Relaxed structures from a DFT study of these cases:
- an O vacancy with added N near the interface of amorphous SiO2 on amorphous InGaZnO4 (model 2)
- an O vacancy near the interface of amorphous SiO2 on amorphous InGaZnO4 (model 2)

They can include metastable forms and reference structures, such as a clean host or a free molecule. Learned potentials proposed many of the starting structures, and made any amorphous part.

A periodic cell (Ga20In20NO149Si35Zn20, charge +3), relaxed in r2SCAN:
245
Lattice="11 0 0 0 11 0 0 0 26.7144" pbc="T T T"
O 4.771 3.284 0.076
O 3.434 9.031 0.162
Zn 9.005 1.222 0.281
O 7.073 1.553 0.371
Zn 10.864 3.419 0.575
O 7.245 4.048 0.648
O 6.866 7.061 0.83
O 6.951 9.662 0.887
O 9.99 10.579 0.862
Ga 2.84 10.523 1.221
O 4.261 0.673 1.338
Zn 0.327 6.166 1.409
N 10.094 9.118 1.415
Zn 2.99 7.715 1.544
Zn 6.084 0.34 1.559
Zn 3.052 2.181 1.625
O 4.051 6.141 1.657
O 9.603 2.463 1.842
O 9.424 6.099 1.767
O 0.979 4.326 1.934
O 1.684 0.758 2.117
O 0.213 9.243 2.25
Zn 10.669 0.689 2.443
In 5.839 6.442 2.543
In 8.19 9.233 2.584
In 7.887 3.385 2.667
O 3.215 9.327 2.73
O 1.59 6.927 2.765
O 3.344 3.229 3.147
In 2.84 5.213 3.143
O 6.578 1.916 3.356
O 6.579 4.814 3.538
O 6.359 10.262 3.47
O 8.935 10.914 3.527
Ga 9.046 6.234 3.586
O 7.55 7.469 3.605
In 0.191 3.559 3.699
Ga 4.552 9.962 3.788
Ga 0.81 8.241 3.851
Zn 4.806 2.367 4.046
Zn 1.939 0.614 4.096
O 9.287 4.394 4.064
O 0.252 1.618 4.243
O 4.371 6.166 4.414
O 3.864 0.554 4.466
Ga 7.337 0.636 4.511
O 10.352 7.165 4.514
O 0.857 9.925 4.726
O 1.542 4.639 5.094
Zn 10.143 0.139 5.151
Ga 5.768 5.029 5.251
O 4.832 8.877 5.274
Zn 6.796 8.387 5.396
O 1.829 7.678 5.521
Ga 3.678 7.468 5.608
O 8.662 1.365 5.658
O 4.598 3.571 5.678
O 8.199 9.522 6.057
O 6.165 0.884 6.195
Ga 2.773 3.643 6.168
In 0.311 6.278 6.248
O 6.469 6.612 6.191
O 7.14 4.136 6.302
O 2.432 1.811 6.41
In 9.11 3.206 6.464
In 4.126 0.374 6.578
Ga 1.13 9.525 6.554
O 9.556 5.256 6.828
O 0.006 0.013 6.971
Ga 7.799 5.753 7.17
O 3.934 6.66 7.2
O 2.808 9.828 7.224
Zn 7.817 0.373 7.343
Zn 6.177 2.704 7.257
Ga 0.901 1.504 7.5
O 10.934 3.057 7.489
O 10.921 8.347 7.455
Ga 9.075 8.853 7.531
O 2.758 4.147 7.936
O 8.025 2.262 8.136
Zn 5.596 6.999 8.164
O 8.38 7.288 8.175
O 0.971 6.069 8.298
Ga 2.854 5.963 8.494
O 4.425 0.626 8.635
O 8.377 10.088 8.753
Zn 3.321 2.549 8.911
Zn 0.113 4.401 8.91
O 6.9 5.506 8.91
O 5.51 8.719 8.928
O 5.403 3.058 8.979
O 1.678 1.452 9.16
In 3.636 9.658 9.174
Ga 0.605 7.869 9.298
O 2.521 7.747 9.577
Ga 8.535 2.666 9.849
O 4.203 5.845 9.812
Ga 8.654 6.23 9.767
Ga 5.591 4.596 9.959
O 9.336 4.425 10.077
O 0.446 9.617 10.052
Zn 9.752 10.571 10.079
O 9.926 1.51 10.152
O 10.261 7.111 10.266
In 6.952 8.988 10.377
In 5.234 1.373 10.492
Ga 0.643 1.953 10.572
O 3.72 2.786 10.845
O 0.935 3.82 10.805
O 7.296 2.147 11.128
O 7.803 7.136 11.127
O 3.468 10.554 11.053
Ga 3.653 7.084 11.215
O 6.032 10.649 11.323
O 8.65 9.754 11.55
Ga 2.633 3.912 11.71
O 5.944 4.745 11.736
In 1.543 10.111 11.748
O 5.267 7.905 11.863
Zn 10.467 4.676 11.976
O 0.903 1.105 12.142
O 2.946 5.666 12.249
In 9.611 7.963 12.261
O 2.658 8.253 12.325
In 7.512 0.367 12.558
Zn 6.925 3.401 12.721
In 6.657 6.425 12.782
In 4.322 9.642 12.836
O 10.731 6.314 12.852
Zn 1.399 7.061 13.257
O 0.272 9.068 13.299
O 6.102 1.885 13.503
O 2.489 3.417 13.456
O 8.078 4.765 13.527
O 10.297 3.465 13.615
O 8.978 0.736 13.839
O 8.12 7.601 13.809
O 2.42 10.481 13.807
In 0.875 2.084 13.963
O 5.637 10.515 14.155
In 3.402 5.06 14.315
O 5.223 6.216 14.385
Si 1.106 9.853 14.495
Si 9.143 4.112 14.602
Si 5.569 1.02 14.785
O 0.141 0.076 14.996
O 2.124 6.504 15.118
Si 9.493 10.988 15.148
O 4.097 1.504 15.258
O 8.93 9.5 15.316
O 8.249 3.035 15.418
Si 8.129 8.11 15.354
O 3.986 8.245 15.579
Si 5.253 7.233 15.692
O 1.601 2.47 15.783
O 9.834 5.011 15.774
O 6.558 8.143 15.772
O 1.393 8.913 15.762
O 6.567 1.165 16.058
Si 2.493 7.781 16.083
Si 3.127 2.398 16.183
O 3.846 3.969 16.169
O 9.162 0.799 16.49
Si 7.958 1.871 16.502
O 8.829 7.228 16.487
O 5.028 6.222 16.934
Si 9.377 5.845 17.099
Si 4.623 4.743 17.439
O 3.154 1.952 17.718
O 2.554 7.57 17.664
O 5.909 3.903 17.835
O 8.223 5.08 17.937
O 7.966 2.433 18.007
O 10.54 6.202 18.163
O 0.726 0.793 18.429
Si 7.379 3.836 18.52
O 3.625 4.819 18.677
Si 1.993 1.779 18.825
Si 2.571 7.927 19.248
O 1.359 3.192 19.288
O 9.825 9.81 19.255
Si 10.824 0.072 19.579
O 2.983 9.456 19.558
Si 10.825 6.564 19.727
O 1.119 7.522 19.81
O 2.85 1.094 20.02
O 3.651 7.032 20.033
O 7.312 3.823 20.127
Si 3.766 5.439 20.178
O 9.906 1.157 20.389
O 9.65 7.452 20.432
O 0.066 5.157 20.524
Si 9.238 9.012 20.582
Si 2.511 10.622 20.587
Si 1.208 4.008 20.676
O 0.911 10.512 20.658
O 5.2 5.175 20.808
O 7.638 9.091 20.926
O 2.597 4.76 21.053
Si 6.478 4.409 21.38
Si 9.373 0.599 21.82
O 0.951 2.894 21.832
O 9.754 9.975 21.847
O 7.75 0.576 21.938
O 3.094 10.556 22.074
O 7.387 5.455 22.184
O 5.573 9.978 22.244
Si 7.169 10.055 22.17
O 5.948 3.235 22.359
O 10.043 1.489 22.998
Si 4.358 10.663 23.043
Si 0.458 2.253 23.213
O 8.8 7.386 23.333
O 4.831 1.138 23.5
O 9.635 4.989 23.456
Si 8.257 5.862 23.461
Si 5.341 2.644 23.706
O 7.693 9.682 23.683
O 1.395 1.207 24.072
O 0.485 3.464 24.295
O 4.015 3.454 24.267
Si 8.808 8.684 24.277
O 0.957 6.038 24.364
O 3.914 9.891 24.394
Si 10.809 4.893 24.523
O 10.27 9.283 24.551
O 7.484 5.63 24.845
O 6.466 2.792 24.893
O 3.247 7.353 24.897
Si 4.05 8.678 25.413
Si 2.093 6.382 25.46
O 5.622 8.369 25.59
Si 1.278 1.255 25.692
Si 3.49 3.566 25.777
O 8.271 8.22 25.794
O 2.72 4.974 26.025
O 10.283 4.923 26.097
O 10.833 1.756 26.262
O 2.427 2.366 26.276
In 0.264 9.157 26.257
O 1.636 10.777 26.306
Si 6.38 2.935 26.502
Si 6.859 8.393 26.597
In 8.338 5.748 26.668
O 1.294 7.209 26.676

A periodic cell (Ga20In20NO149Si35Zn20, charge +5), relaxed in HSE06:
245
Lattice="11 0 0 0 11 0 0 0 26.7144" pbc="T T T"
O 4.855 3.313 0.004
Zn 9.03 1.409 0.117
O 7.112 1.589 0.251
O 9.769 10.461 0.317
Zn 10.858 3.521 0.619
O 7.318 4.054 0.645
O 6.852 7.083 0.889
O 10.787 8.8 1.039
N 9.748 9.478 1.05
O 6.852 9.674 1.053
Ga 2.901 10.554 1.133
O 4.231 0.772 1.196
Zn 0.338 6.293 1.31
Zn 6.045 0.461 1.395
Zn 2.95 2.198 1.541
Zn 3.11 7.73 1.488
O 4.063 6.123 1.67
O 9.449 6.312 1.703
O 9.56 2.421 1.792
O 0.914 4.456 1.997
O 1.648 0.624 2.098
Zn 10.704 0.898 2.473
O 3.534 9.364 2.528
In 5.849 6.394 2.574
In 7.857 3.338 2.693
O 1.615 7.108 2.681
In 8.084 9.312 2.758
O 3.189 3.238 3.067
In 2.801 5.252 3.11
O 6.42 1.888 3.239
O 9.488 10.623 3.325
Ga 9.1 6.295 3.523
O 6.508 4.739 3.551
O 7.574 7.477 3.622
In 0.193 3.664 3.796
O 6.474 10.284 3.784
O 9.268 4.459 3.862
Ga 4.606 9.961 3.853
Zn 4.663 2.447 3.958
Zn 1.938 0.601 4.09
Ga 0.951 8.106 4.054
O 0.316 1.706 4.241
O 4.34 6.14 4.403
O 3.875 0.546 4.49
O 10.404 7.153 4.525
Ga 7.003 0.851 4.695
O 1.009 9.84 4.669
Zn 10.048 0.227 5.097
O 1.541 4.687 5.116
O 8.595 1.588 5.191
Ga 5.742 5 5.272
O 4.799 8.829 5.289
Zn 6.781 8.4 5.48
O 4.53 3.568 5.627
O 1.856 7.562 5.622
Ga 3.707 7.396 5.658
Ga 2.746 3.68 6.206
O 6.467 6.586 6.16
O 8.144 9.583 6.202
O 6.084 0.917 6.335
In 0.244 6.247 6.344
O 2.377 1.849 6.411
O 7.071 4.083 6.363
In 9.024 3.118 6.517
In 4.002 0.452 6.638
O 9.475 5.189 6.598
Ga 1.094 9.576 6.567
O 10.966 0.073 6.829
Ga 7.779 5.723 7.156
O 3.95 6.603 7.245
O 2.753 9.877 7.266
Zn 6.144 2.718 7.396
Zn 7.576 0.16 7.546
Ga 0.845 1.534 7.499
O 10.864 3.063 7.472
O 10.931 8.387 7.48
Ga 9.077 8.82 7.613
O 2.745 4.152 7.972
O 7.99 2.059 8.102
O 8.501 7.173 8.13
Zn 5.567 6.997 8.238
O 0.926 6.039 8.336
Ga 2.822 5.977 8.543
O 4.406 0.645 8.669
O 6.832 5.556 8.888
O 8.34 9.957 8.886
Zn 3.273 2.561 8.986
Zn 0.07 4.37 8.975
O 5.51 8.738 8.957
O 5.381 3.075 9.086
O 1.607 1.483 9.154
In 3.633 9.654 9.205
Ga 0.593 7.881 9.361
O 2.494 7.745 9.571
Ga 8.506 2.599 9.825
O 9.233 4.369 9.819
Ga 8.664 6.197 9.781
O 4.172 5.849 9.864
Ga 5.601 4.644 10.002
O 0.412 9.614 10.119
O 9.907 1.473 10.15
Zn 9.692 10.533 10.217
O 10.245 7.103 10.303
In 6.877 8.92 10.512
In 5.214 1.377 10.561
Ga 0.609 1.928 10.618
O 3.641 2.699 10.91
O 0.897 3.8 10.877
O 7.283 2.114 11.122
O 7.792 7.072 11.147
O 3.445 10.52 11.073
Ga 3.668 7.059 11.289
O 6.006 10.649 11.354
O 8.59 9.697 11.651
Ga 2.638 3.893 11.77
O 5.966 4.727 11.768
In 1.535 10.106 11.793
O 5.285 7.899 11.9
O 0.881 1.089 12.182
Zn 10.711 4.63 12.273
O 2.978 5.636 12.298
In 9.598 7.927 12.303
O 2.679 8.248 12.354
In 7.456 0.314 12.646
Zn 6.966 3.366 12.729
In 6.677 6.372 12.846
O 10.783 6.353 12.896
In 4.301 9.638 12.876
O 0.289 9.053 13.338
Zn 1.412 7.137 13.374
O 6.106 1.876 13.529
O 2.412 3.454 13.51
O 8.103 4.705 13.578
O 10.309 3.388 13.728
O 8.132 7.545 13.84
O 2.403 10.488 13.835
O 8.939 0.708 13.886
In 0.905 2.02 14.038
O 5.635 10.521 14.157
In 3.386 5.059 14.38
O 5.213 6.215 14.404
Si 1.1 9.853 14.538
Si 9.139 4.062 14.682
Si 5.568 1.019 14.815
O 0.12 0.067 15.024
O 2.142 6.522 15.171
Si 9.47 10.962 15.186
O 4.099 1.51 15.262
O 8.949 9.458 15.313
Si 8.137 8.079 15.38
O 8.252 3.002 15.505
O 4.002 8.257 15.59
Si 5.26 7.235 15.709
O 1.633 2.448 15.837
O 9.855 5.001 15.795
O 6.566 8.139 15.773
O 1.413 8.922 15.799
O 6.552 1.141 16.091
Si 2.521 7.802 16.129
Si 3.159 2.396 16.223
O 3.873 3.966 16.196
O 9.13 0.741 16.54
O 8.823 7.203 16.515
Si 7.941 1.826 16.568
O 5.036 6.227 16.945
Si 9.409 5.836 17.121
Si 4.65 4.752 17.465
O 2.6 7.595 17.7
O 3.213 1.951 17.75
O 5.942 3.93 17.862
O 8.286 5.04 17.953
O 7.939 2.392 18.067
O 10.578 6.228 18.16
O 0.781 0.789 18.438
Si 7.409 3.831 18.541
O 3.646 4.84 18.694
Si 2.032 1.789 18.837
O 1.388 3.201 19.281
Si 2.607 7.945 19.282
O 9.883 9.806 19.251
Si 10.87 0.072 19.578
O 3.021 9.473 19.584
Si 10.861 6.582 19.722
O 1.151 7.54 19.824
O 2.881 1.121 20.042
O 7.371 3.878 20.144
O 3.675 7.044 20.072
Si 3.782 5.451 20.195
O 9.93 1.159 20.358
O 9.689 7.456 20.441
O 0.088 5.173 20.508
Si 9.279 9.012 20.566
Si 2.547 10.648 20.59
Si 1.226 4.03 20.654
O 0.95 10.538 20.681
O 5.206 5.168 20.828
O 7.683 9.068 20.919
O 2.609 4.769 21.06
Si 6.495 4.418 21.375
Si 9.371 0.602 21.771
O 0.933 2.934 21.818
O 9.773 9.99 21.83
O 7.752 0.564 21.886
O 3.158 10.594 22.069
Si 7.225 10.035 22.154
O 6 3.177 22.285
O 7.329 5.466 22.254
O 5.632 9.9 22.255
O 10.015 1.492 22.965
Si 4.438 10.651 23.005
Si 0.416 2.269 23.16
O 8.759 7.394 23.41
O 4.978 1.079 23.521
O 9.587 5.005 23.483
Si 8.212 5.877 23.508
Si 5.436 2.608 23.645
O 7.771 9.736 23.687
O 1.373 1.241 24.023
O 4.084 3.379 24.187
O 1.012 5.94 24.248
O 0.398 3.426 24.3
Si 8.817 8.701 24.326
O 3.932 9.882 24.349
Si 10.792 4.886 24.501
O 10.322 9.179 24.596
O 3.263 7.344 24.733
O 6.56 2.863 24.82
O 7.459 5.667 24.909
Si 2.172 6.289 25.306
Si 4.03 8.652 25.327
Si 1.298 1.374 25.628
Si 3.597 3.553 25.691
O 8.204 8.329 25.849
O 5.545 8.412 25.752
In 0.865 9.079 25.8
O 2.872 4.971 25.913
O 10.308 4.977 26.088
O 2.462 2.442 26.229
O 1.698 10.919 26.238
O 10.893 1.837 26.316
Si 6.453 3.005 26.421
O 1.383 7.094 26.511
In 8.352 5.807 26.688
Si 6.825 8.434 26.699
O 3.151 9 26.686

A periodic cell (Ga20In20NO149Si35Zn20, charge +4, net moment 1 μB), relaxed in HSE06:
245
Lattice="11 0 0 0 11 0 0 0 26.7144" pbc="T T T"
O 4.829 3.25 0.026
O 3.254 9.006 0.029
Zn 9.027 1.272 0.179
O 7.098 1.528 0.334
Zn 10.856 3.491 0.58
O 7.279 4.021 0.621
O 6.865 7.042 0.843
O 9.99 10.586 0.864
O 6.883 9.635 0.986
Ga 2.869 10.541 1.163
O 4.242 0.715 1.303
Zn 0.3 6.26 1.344
O 10.868 8.658 1.305
N 9.787 9.392 1.412
Zn 6.064 0.376 1.53
Zn 3.06 7.704 1.483
Zn 2.977 2.177 1.585
O 4.074 6.126 1.659
O 9.403 6.061 1.748
O 9.569 2.485 1.776
O 0.954 4.391 1.976
O 1.625 0.67 2.089
Zn 10.601 0.871 2.439
In 5.855 6.423 2.543
O 3.316 9.334 2.618
In 7.883 3.396 2.651
O 1.62 6.995 2.708
In 8.051 9.302 2.746
O 3.281 3.216 3.11
In 2.836 5.209 3.095
O 6.547 1.975 3.367
O 8.898 0.006 3.529
O 6.598 4.828 3.543
O 6.317 10.349 3.527
Ga 9.053 6.217 3.561
O 7.568 7.466 3.612
In 0.213 3.633 3.765
Ga 4.527 9.966 3.812
Zn 1.897 0.585 4.047
Zn 4.741 2.375 4.031
O 9.282 4.383 4.025
Ga 0.918 8.085 3.983
O 0.252 1.66 4.214
O 4.346 6.128 4.402
O 3.802 0.536 4.488
O 10.399 7.09 4.503
Ga 7.28 0.728 4.558
O 0.81 9.827 4.6
Zn 10.098 0.184 5.135
O 1.539 4.674 5.125
Ga 5.769 5.009 5.248
O 4.825 8.823 5.23
Zn 6.772 8.362 5.461
Ga 3.715 7.412 5.627
O 1.856 7.64 5.583
O 8.628 1.387 5.705
O 4.57 3.583 5.657
O 8.205 9.485 6.027
O 6.127 0.911 6.223
Ga 2.776 3.696 6.207
O 6.436 6.587 6.194
O 7.115 4.125 6.326
In 0.267 6.263 6.326
O 2.435 1.873 6.447
In 9.078 3.201 6.545
Ga 1.13 9.531 6.515
In 4.08 0.445 6.609
O 9.508 5.248 6.783
O 0.072 0.05 6.852
Ga 7.764 5.749 7.186
O 3.933 6.662 7.238
O 2.798 9.859 7.202
Zn 6.161 2.723 7.314
Zn 7.788 0.389 7.381
O 10.921 8.373 7.439
Ga 0.9 1.533 7.506
O 10.913 3.07 7.517
Ga 9.055 8.848 7.531
O 2.748 4.193 7.97
O 7.998 2.276 8.187
Zn 5.57 6.994 8.24
O 8.39 7.266 8.161
O 0.936 6.072 8.331
Ga 2.827 6.01 8.535
O 4.403 0.638 8.657
O 8.399 10.106 8.717
O 6.877 5.522 8.926
Zn 3.281 2.587 8.96
O 5.368 3.084 9.018
Zn 0.119 4.39 8.976
O 5.498 8.73 8.972
O 1.643 1.475 9.172
In 3.621 9.669 9.173
Ga 0.581 7.913 9.317
O 2.489 7.767 9.564
O 4.199 5.886 9.841
Ga 8.644 6.25 9.784
Ga 8.525 2.678 9.898
Ga 5.577 4.62 9.995
O 9.319 4.441 10.083
O 0.421 9.651 10.072
Zn 9.696 10.566 10.112
O 9.905 1.514 10.19
O 10.22 7.173 10.264
In 5.221 1.392 10.504
In 6.852 8.953 10.502
Ga 0.624 1.938 10.609
O 0.922 3.806 10.844
O 3.698 2.775 10.885
O 3.438 10.516 11.057
O 7.271 2.156 11.151
O 7.776 7.117 11.155
Ga 3.656 7.083 11.27
O 5.996 10.683 11.35
O 8.582 9.739 11.564
Ga 2.621 3.904 11.756
O 5.941 4.755 11.764
In 1.525 10.11 11.766
O 5.265 7.924 11.908
Zn 10.461 4.662 12.035
O 0.908 1.106 12.175
O 2.959 5.654 12.278
In 9.584 7.971 12.278
O 2.647 8.247 12.338
In 7.471 0.37 12.596
Zn 6.905 3.401 12.754
O 10.723 6.336 12.821
In 6.661 6.407 12.833
In 4.281 9.658 12.868
Zn 1.377 7.074 13.295
O 0.262 9.069 13.307
O 6.106 1.881 13.541
O 2.465 3.436 13.498
O 10.286 3.443 13.643
O 8.074 4.745 13.566
O 8.111 7.597 13.827
O 2.402 10.472 13.816
O 8.947 0.699 13.86
In 0.874 2.084 13.998
O 5.615 10.52 14.164
In 3.389 5.066 14.355
O 5.213 6.215 14.408
Si 1.089 9.852 14.508
Si 9.139 4.09 14.637
Si 5.564 1.015 14.815
O 0.124 0.073 15.003
O 2.12 6.516 15.128
Si 9.478 10.971 15.17
O 4.096 1.511 15.268
O 8.936 9.478 15.337
Si 8.125 8.098 15.376
O 8.258 3.015 15.458
O 3.984 8.248 15.586
Si 5.247 7.235 15.712
O 1.61 2.455 15.808
O 9.852 5.002 15.779
O 6.556 8.135 15.79
O 1.389 8.914 15.769
O 6.56 1.15 16.085
Si 2.493 7.789 16.094
Si 3.135 2.398 16.203
O 3.844 3.971 16.191
O 9.147 0.773 16.513
Si 7.951 1.849 16.535
O 8.826 7.206 16.491
O 5.012 6.227 16.948
Si 9.403 5.839 17.103
Si 4.64 4.742 17.452
O 3.183 1.946 17.729
O 2.559 7.569 17.667
O 5.946 3.922 17.806
O 8.271 5.06 17.943
O 7.96 2.416 18.036
O 10.569 6.219 18.15
O 0.763 0.785 18.437
Si 7.399 3.84 18.518
O 3.674 4.8 18.712
Si 2.021 1.775 18.833
Si 2.594 7.924 19.248
O 1.389 3.188 19.288
O 9.871 9.797 19.254
O 3.005 9.453 19.545
Si 10.861 0.062 19.581
Si 10.855 6.564 19.715
O 1.15 7.513 19.817
O 2.88 1.093 20.024
O 3.678 7.032 20.028
O 7.323 3.875 20.118
Si 3.785 5.443 20.201
O 9.928 1.145 20.372
O 9.689 7.445 20.435
O 0.077 5.152 20.498
Si 9.281 9.001 20.575
Si 2.545 10.618 20.573
Si 1.223 4.017 20.661
O 0.947 10.515 20.667
O 5.194 5.183 20.879
O 7.686 9.057 20.925
O 2.598 4.776 21.058
Si 6.508 4.44 21.384
Si 9.382 0.588 21.792
O 0.944 2.917 21.823
O 9.782 9.974 21.838
O 7.762 0.547 21.907
O 3.158 10.543 22.047
O 7.4 5.503 22.188
O 5.631 9.888 22.247
Si 7.223 10.019 22.165
O 6.046 3.222 22.339
O 10.032 1.486 22.974
Si 4.429 10.63 22.999
Si 0.437 2.259 23.179
O 4.953 1.086 23.449
O 9.638 5 23.444
O 8.851 7.398 23.403
Si 8.271 5.886 23.466
Si 5.435 2.596 23.659
O 7.761 9.7 23.69
O 1.387 1.226 24.035
O 4.087 3.366 24.209
O 0.437 3.435 24.297
O 1.028 5.964 24.273
Si 8.841 8.7 24.335
O 3.949 9.886 24.357
Si 10.821 4.892 24.492
O 10.302 9.277 24.651
O 7.492 5.644 24.843
O 3.293 7.333 24.775
O 6.543 2.767 24.859
Si 2.187 6.302 25.341
Si 4.048 8.657 25.348
Si 1.289 1.323 25.646
Si 3.576 3.522 25.711
O 5.589 8.385 25.681
O 8.244 8.267 25.833
O 2.857 4.948 25.926
In 0.667 9.076 26.049
O 10.31 4.974 26.069
O 2.45 2.401 26.244
O 10.866 1.794 26.282
O 1.696 10.866 26.254
Si 6.428 2.916 26.459
O 1.404 7.091 26.563
In 8.334 5.747 26.654
Si 6.85 8.399 26.653

A periodic cell (Ga20In20O150Si35Zn20), relaxed in r2SCAN:
245
Lattice="11 0 0 0 11 0 0 0 26.7144" pbc="T T T"
O 4.683 3.248 0.034
O 1.278 7.164 0.057
O 3.479 9.004 0.149
Zn 8.895 1.231 0.224
O 6.92 1.426 0.272
Zn 10.843 3.371 0.598
O 7.163 3.916 0.613
O 6.805 6.902 0.738
O 6.766 9.481 0.863
O 9.554 10.562 0.87
Ga 2.785 10.471 1.167
O 4.152 0.676 1.256
Zn 5.96 0.201 1.435
Zn 0.181 6.147 1.542
Zn 2.884 7.667 1.512
Zn 2.909 2.131 1.642
O 4.098 6.185 1.69
O 10.151 8.055 1.666
O 9.539 2.418 1.765
O 0.953 4.283 1.923
O 9.208 5.552 1.905
O 1.55 0.652 2.062
O 0.221 9.007 2.19
In 8.384 9.365 2.299
Zn 10.517 0.701 2.398
In 5.851 6.668 2.607
In 8.005 3.532 2.663
O 3.175 9.318 2.701
O 1.593 6.825 2.83
O 3.321 3.195 3.125
In 2.906 5.2 3.14
O 6.301 10.456 3.338
O 6.637 2.166 3.442
O 7.612 7.721 3.481
O 8.93 10.92 3.533
O 6.918 5.158 3.627
Ga 8.866 6.185 3.663
Ga 4.544 9.992 3.725
In 0.293 3.557 3.772
Ga 0.803 8.159 3.877
Zn 1.878 0.517 4.031
Zn 4.801 2.358 4.025
O 0.254 1.582 4.229
O 9.385 4.28 4.313
O 3.802 0.562 4.419
Ga 7.339 0.736 4.418
O 4.434 6.177 4.434
O 10.314 7.066 4.525
O 0.788 9.873 4.699
O 1.629 4.661 5.126
Zn 10.118 0.123 5.166
O 4.889 8.904 5.202
Ga 5.859 5.1 5.256
Zn 6.902 8.474 5.276
O 1.856 7.694 5.54
O 8.652 1.372 5.647
O 4.678 3.615 5.635
Ga 3.719 7.509 5.597
O 8.26 9.58 6.083
O 6.154 0.927 6.165
Ga 2.868 3.671 6.167
In 0.337 6.235 6.236
O 6.573 6.713 6.188
O 7.171 4.215 6.347
In 9.145 3.259 6.352
In 4.141 0.386 6.537
O 2.501 1.853 6.457
Ga 1.148 9.51 6.528
O 0.054 0.016 6.969
O 9.612 5.277 7.104
Zn 6.2 2.731 7.234
Ga 7.835 5.801 7.231
O 3.991 6.734 7.215
O 2.836 9.828 7.189
Zn 7.829 0.406 7.279
Ga 0.934 1.525 7.474
O 10.947 3.058 7.453
O 10.94 8.358 7.481
Ga 9.111 8.894 7.545
O 2.865 4.174 7.93
O 8.058 2.296 8.101
Zn 5.682 7.117 8.094
O 1.035 6.096 8.317
O 8.338 7.389 8.256
Ga 2.91 5.973 8.482
O 4.424 0.655 8.626
Zn 10.981 4.487 8.791
O 8.401 10.152 8.764
Zn 3.341 2.546 8.889
O 5.465 3.071 8.997
O 6.904 5.568 8.953
O 5.524 8.774 8.964
O 1.676 1.467 9.165
In 3.637 9.695 9.151
Ga 0.64 7.869 9.291
O 2.562 7.794 9.605
Ga 8.538 2.705 9.808
Ga 8.661 6.271 9.793
O 4.178 5.834 9.86
Ga 5.593 4.626 9.957
Zn 9.829 10.62 10.025
O 9.328 4.46 10.127
O 0.484 9.624 10.062
O 9.919 1.555 10.196
O 10.298 7.115 10.291
In 7.052 9.066 10.306
In 5.243 1.375 10.473
Ga 0.646 2.019 10.554
O 3.737 2.813 10.839
O 0.944 3.863 10.832
O 7.325 2.186 11.131
O 3.506 10.606 11.054
Ga 3.651 7.129 11.201
O 7.834 7.205 11.16
O 6.084 10.663 11.361
O 8.733 9.81 11.541
Ga 2.648 3.955 11.681
In 1.576 10.156 11.743
O 5.94 4.779 11.756
Zn 10.48 4.728 11.939
O 5.258 7.903 11.9
O 0.903 1.14 12.127
O 2.922 5.716 12.262
In 9.64 8.002 12.26
O 2.669 8.306 12.344
In 7.635 0.452 12.471
Zn 6.911 3.426 12.71
In 6.663 6.471 12.772
In 4.385 9.685 12.787
O 10.723 6.335 12.899
Zn 1.411 7.082 13.214
O 0.283 9.107 13.322
O 2.539 3.44 13.444
O 6.176 1.866 13.521
O 10.304 3.489 13.624
O 8.057 4.778 13.577
O 8.136 7.629 13.836
O 2.428 10.544 13.818
O 8.986 0.744 13.897
In 0.908 2.122 13.928
O 5.585 10.499 14.234
In 3.434 5.099 14.278
O 5.256 6.237 14.426
Si 1.131 9.889 14.499
Si 9.15 4.119 14.607
Si 5.598 1.016 14.787
O 0.163 0.094 15.043
O 2.141 6.52 15.111
Si 9.522 10.992 15.187
O 4.141 1.569 15.252
Si 8.147 8.123 15.376
O 8.967 9.502 15.383
O 8.279 3.038 15.453
O 4.008 8.253 15.644
Si 5.279 7.251 15.725
O 1.614 2.497 15.768
O 9.842 5.01 15.798
O 6.582 8.164 15.821
O 1.429 8.944 15.77
O 6.58 1.164 16.084
Si 2.501 7.786 16.075
Si 3.142 2.435 16.16
O 3.847 4.01 16.175
O 9.177 0.796 16.536
Si 7.973 1.866 16.515
O 8.832 7.227 16.517
O 5.072 6.241 16.979
Si 9.375 5.84 17.112
Si 4.633 4.76 17.439
O 3.159 1.962 17.694
O 2.517 7.528 17.658
O 5.906 3.898 17.842
O 7.967 2.428 18.026
O 8.224 5.077 17.963
O 10.539 6.187 18.184
O 0.73 0.792 18.424
Si 7.373 3.829 18.53
O 3.63 4.827 18.678
Si 2.005 1.778 18.803
Si 2.557 7.917 19.226
O 1.376 3.191 19.276
O 9.845 9.788 19.268
O 2.967 9.454 19.495
Si 10.832 0.066 19.575
Si 10.832 6.548 19.742
O 1.117 7.516 19.824
O 2.869 1.083 19.99
O 3.641 7.042 20.029
O 7.291 3.806 20.136
Si 3.77 5.449 20.175
O 9.903 1.144 20.377
O 0.082 5.139 20.531
O 9.664 7.437 20.455
Si 9.265 9.001 20.611
O 0.93 10.516 20.647
Si 2.529 10.61 20.554
Si 1.226 3.988 20.677
O 5.212 5.213 20.79
O 2.611 4.753 21.05
O 7.669 9.075 20.958
Si 6.465 4.417 21.386
Si 9.385 0.596 21.822
O 0.977 2.85 21.802
O 7.763 0.555 21.94
O 9.793 9.979 21.855
O 3.143 10.488 22.015
O 7.393 5.463 22.159
Si 7.207 10.03 22.218
O 5.885 3.258 22.346
O 5.614 9.931 22.29
O 10.041 1.514 22.976
Si 4.366 10.622 23.038
Si 0.474 2.249 23.208
O 8.805 7.378 23.339
O 4.799 1.125 23.422
O 9.621 4.961 23.423
Si 8.257 5.853 23.457
Si 5.269 2.638 23.687
O 7.774 9.683 23.709
O 1.387 1.182 24.044
O 3.923 3.409 24.233
O 0.515 3.489 24.238
Si 8.844 8.643 24.343
O 0.875 6.06 24.404
O 3.9 9.867 24.379
Si 10.773 4.877 24.528
O 10.303 9.173 24.71
O 7.462 5.598 24.812
O 6.388 2.772 24.862
O 3.155 7.336 24.879
Si 4.006 8.625 25.387
Si 2.007 6.392 25.518
O 5.578 8.243 25.47
Si 1.219 1.203 25.676
Si 3.403 3.537 25.757
O 8.224 8.166 25.804
O 2.664 4.954 25.995
O 10.209 4.845 26.071
O 10.777 1.749 26.174
O 2.354 2.33 26.248
O 1.539 10.725 26.295
Si 6.273 2.844 26.486
Si 6.769 8.246 26.541
In 10.942 9.28 26.628
In 8.263 5.579 26.681
